Simulation summary

Formula	Symmetry	System	Method	Remark	Result	expt.
MnBa3Sb2O6	P-3	La replacing Ba (9-fold site), 1 of 9 replaced	BEEF-vdW	-	DOS within ~0.4 eV of E_F 0.182 states/eV per atom; degree of spin polarisation around E_F 15.29 %; net magnetic moment of the simulation cell (spin only) 14.02 μ_B; maximum spin magnetic moment on a single atom 4.298 μ_B	-
AuSrP	I41md	(100) face, film 10.7 angstroms in thickness	r²SCAN+D3(BJ)	-	surface energy per unit area 1.2 J/m^2	-
Hf4NO	P21/c	(001) face, film 14.0 angstroms in thickness	DFT (PBEsol)	-	DOS within ~0.2 eV of E_F 0.798 states/eV per atom	-
Mo6SnSe8	R-3	Ga substituting for Sn, 1 in 4	r2SCAN meta-GGA	-	substitution energy E_sub 0.2 eV	-
silver indium selenide (AgInSe2)	R3m	(11-20) face, film 4.3 angstroms in thickness	DFT (PBEsol)	-	theoretical lowest direct band-gap energy E_dir 1.889 eV	bulk AgInSe2 (chalcopyrite, I-42d): band gap 1.24 eV (direct)
cobalt(III) chloride (CoCl3)	-	2D sheet	HSE06+SOC	-	valence band maximum below the vacuum level 8.2 eV	-
cesium tetrafluoroarsenate(III) (CsAsF4)	C2	-	BLYP	doubtful	harmonic average of the effective mass of holes over crystal directions 6.025 m0	-
V3C2	R-3c	(0001) surface, 9.1 Å film	rMS-RPBEl	-	WF 4.9 eV	-
HfNH	F-43m	-	sX-LDA	-	theoretical E_g 2.5 eV	-
Cd2SnO4	Pbam	neutral Sn vacancy, 28-atom cell	DFT (PBEsol)	-	net magnetic moment of the simulation cell (spin only) 4 μ_B; maximum spin magnetic moment on a single atom 0.573 μ_B	-
Cu2AgY3	P4/mmm	(110) face, film 4.9 angstroms in thickness	MACE-MPA-0 (machine-learned potential)	-	surface energy per unit area 0.9 J/m^2	-
In2GaAs3	Pm	neutral In-on-Ga antisite (site 1 of 2), 24-atom cell	DFT (PBEsol)	-	theoretical energy gap between occupied and unoccupied states 0.000 eV	-